Simulation summary

HSE predicts that the (O$_\text{N}$–Hf$_\text{Al}$) defect complex in AlN (charge -1, spin 1/2, about Cs symmetry, nucleus: Al with 3 N at 1.94 to 1.96 Å, 2.7 Å from the atom with the most spin) (remark: the isotropic part lacks core polarization) has an isotropic ²⁷Al HFCC of -94.7 MHz and an axial part b of the aluminum-27 hyperfine interaction (A∥ = A$_{iso}$ + 2b) of -6.37 MHz.